Task: estimate the G0W0 with spin-orbit coupling result for NbO2I in Ama2.
Answer: calculated electronic band gap 2.19 eV

Task: estimate the r2SCAN+rVV10 result for AlHgMgAgO4 in P2/m.
Answer: calculated electronic band gap 1.60 eV

Q: What does r2SCAN give for VMnCo4Ge2 in I41/amd?
A: The calculated electronic band gap is 0.00 eV.

Task: estimate the r2SCAN+rVV10 result for ordered GaSb0.75As0.25 in P-43m.
Answer: calculated electronic band gap 0.12 eV
As measured, GaSb0.75As0.25 (alloy, F-43m) has a band gap of 0.68 eV (polycrystal, 300 K, optical).